formula, symmetry, system, theory, result
tetragonal NdNaOS, P4/nmm, -, DFT (PBEsol), lattice parameter a 3.989 Å; c-axis lattice parameter 9.145 Å; mass per unit volume 4.913 g/cm³; average nearest-neighbor distance 2.504 Å
tetragonal ordered Zr₀.₅Ti₀.₅N, P4/mmm, (001)-plane biaxial strain: -2.4%, DFT (PBE), lattice parameter a 3.075 Å; c-axis lattice parameter 4.489 Å; mass per unit volume 6.537 g/cm³; average nearest-neighbor distance 2.174 Å; shortest Ti–neighbor distance in the first coordination shell 2.174 Å; longest Ti–neighbour distance in the first coordination sphere 2.244 Å